β-trisilicon tetranitride, neutral N vacancy defect (site 1 of 2), 28-atom cell | PBE0 | theoretical electronic gap between occupied and empty levels: 0.000 eV
ordered Ga0.5Al0.5As0.75Sb0.25 (R3m, rhombohedral), neutral As vacancy defect (site 3 of 3), 32-atom cell | DFT-r2SCAN | theoretical electronic gap between occupied and empty levels: 0.000 eV
laitakarite (Bi4Se3) (R-3m), under +0.8% of biaxial strain in the (0001) plane | DFT (LDA) | theoretical electronic gap between occupied and empty levels: 0.000 eV
ordered Mg0.5Cd0.5S (P4/mmm, tetragonal), substitutional P impurity at the S site (next to 2 Cd and 4 Mg), 1 in 16 | HSEsol | theoretical electronic gap between occupied and empty levels: 0.000 eV
Ga3P2Sb (P3m1, trigonal), substitutional Te impurity at the Sb site (site 2 of 2), 16.7% Te | DFT-PBE | theoretical electronic gap between occupied and empty levels: 0.000 eV
ordered In0.375Ga0.25Al0.375N (Pm, monoclinic), substitutional C impurity at the N site (site 5 of 8), 6.25% C | DFT-r2SCAN | theoretical electronic gap between occupied and empty levels: 0.396 eV
ordered Al0.25Ga0.75Sb (P-43m, cubic) | DFT-PBE | theoretical electronic gap between occupied and empty levels: 0.114 eV
InSb (indium monoantimonide) (P3m1, trigonal), neutral In vacancy defect, 36-atom cell | DFT-HSE06 (remark: doubtful: the step to a band edge, which was taken from another method's bands, may not hold here) | theoretical electronic gap between occupied and empty levels: 0.000 eV
ordered AlP0.6As0.4 (I-4m2, tetragonal), neutral As vacancy defect, 50-atom cell | DFT-HSE06 | theoretical electronic gap between occupied and empty levels: 0.803 eV | total magnetization of the cell: 1 μ_B | largest single-site spin moment (m_max): 0.046 μ_B
ordered InP0.4As0.6 (Cm, monoclinic), neutral In-on-As antisite (site 3 of 3), 30-atom cell | DFT-PBEsol (remark: doubtful: the moment doesn't fit the electron count, so bands are partly filled on this k-mesh) | theoretical electronic gap between occupied and empty levels: 0.000 eV
Hf3S5Se (P3m1, trigonal), substitutional Bi impurity at the S site (site 4 of 5), 20% Bi | DFT (LDA) | theoretical electronic gap between occupied and empty levels: 0.000 eV
ordered W0.5Mo0.5S2 (P-6m2, hexagonal), neutral Mo vacancy defect, under +2% of biaxial strain in the (0001) plane, 24-atom cell | DFT (LDA) (remark: doubtful: the moment doesn't fit the electron count, so bands are partly filled on this k-mesh) | theoretical electronic gap between occupied and empty levels: 0.000 eV
ordered In0.25Ga0.75Se0.75S0.25 (P3m1, trigonal), neutral S vacancy defect, 32-atom cell | PBE0 | theoretical electronic gap between occupied and empty levels: 1.164 eV
Sn2ZnO3 (P21/m), Ga substituting for Zn, 1 in 4 | PBE+D3(BJ) | theoretical electronic gap between occupied and empty levels: 0.199 eV | theoretical maximum bandgap in the neighbourhood of the Fermi energy: 0.210 eV
BiSb3SeTe5 (Cm, monoclinic), neutral interstitial Te, 30-atom cell | HSEsol (remark: doubtful) | theoretical electronic gap between occupied and empty levels: 0.391 eV
GeSb2S4 (R3m, rhombohedral), neutral S vacancy defect (site 3 of 4), 28-atom cell | rev-vdW-DF2 | theoretical electronic gap between occupied and empty levels: 0.111 eV
ordered BeGe0.5Si0.5As2 (I-4, tetragonal), neutral Si vacancy defect, 40-atom cell | PBE+D3(BJ) | theoretical electronic gap between occupied and empty levels: 0.000 eV
In5NP2As2 (R3m, rhombohedral), substitutional Se impurity at the P site (site 2 of 2), 12.5% Se | DFT-r2SCAN | theoretical electronic gap between occupied and empty levels: 0.000 eV
ordered Cd0.25Hg0.5Zn0.25Te (Pmm2, orthorhombic) | PBE+D3 | theoretical electronic gap between occupied and empty levels: 0.000 eV
ordered Hf0.75Zr0.25Se1.25Te0.75 (Pm, monoclinic) | r²SCAN+rVV10 | theoretical electronic gap between occupied and empty levels: 0.000 eV
ordered W0.5Mo0.5Te2 (P-6m2, hexagonal), substitutional In impurity at the Mo site, under -1.5% of biaxial strain in the (0001) plane, 1 in 4 | rev-vdW-DF2 | theoretical electronic gap between occupied and empty levels: 0.000 eV
BaCd2CSe (P3m1, trigonal), substitutional I impurity at the Se site, under -1% of biaxial strain in the (0001) plane (on the ordered crystal's own axes), 1 in 6 | PBEsol+D3 | theoretical electronic gap between occupied and empty levels: 0.000 eV
β-tritin tetranitride (P6_3/m, hexagonal) | DFT-PBE | theoretical electronic gap between occupied and empty levels: 0.000 eV
In5AlN6 (P3m1, trigonal), substitutional Si impurity at the N site (site 1 of 6), 1 in 18 | DFT-PBE (remark: doubtful: the moment doesn't fit the electron count, so bands are partly filled on this k-mesh) | theoretical electronic gap between occupied and empty levels: 0.000 eV
stannite-type copper zinc tin sulphide | MS2 | theoretical electronic gap between occupied and empty levels: 0.245 eV
PbSn4Te5 (I4/mmm, tetragonal), substitutional Sb impurity at the Sn site (site 2 of 2), 12.5% Sb | DFT-PBEsol | theoretical electronic gap between occupied and empty levels: 0.000 eV
Zn3TeO6 (trizinc tellurate) (R3, rhombohedral), substitutional Fe impurity at the Zn site (site 1 of 3), 8.33% Fe | DFT-r2SCAN | theoretical electronic gap between occupied and empty levels: 0.000 eV
ordered In0.5Ga0.5Sb (Cm, monoclinic), substitutional Te impurity at the Sb site (site 3 of 6), 8.33% Te | AM05 | theoretical electronic gap between occupied and empty levels: 0.000 eV
CuAu-I ordered In0.5Ga0.5As | revPBE | theoretical electronic gap between occupied and empty levels: 0.122 eV
cubic perovskite barium metastannate, substitutional Fe impurity at the Sn site, 25% Fe | DFT-HSE06 | theoretical electronic gap between occupied and empty levels: 0.000 eV | total magnetization of the cell: 4 μ_B | largest single-site spin moment (m_max): 3.843 μ_B
ZrSiS (zirconium silicon sulfide) (P4/nmm, tetragonal), under -2.4% of biaxial strain in the (001) plane | DFT-HSE06 | theoretical electronic gap between occupied and empty levels: 0.000 eV
InAlP2 (P-4m2), neutral P vacancy (next to 4 Al), 32-atom cell | DFT-HSE06 | theoretical electronic gap between occupied and empty levels: 0.000 eV | largest single-site spin moment (m_max): 0.051 μ_B